Computed values

MoNi2Si2 in I4/mmm was studied in DFT (PBEsol) (remark: without LO-TO splitting), where its ω_max(Γ) equals 575 cm-1.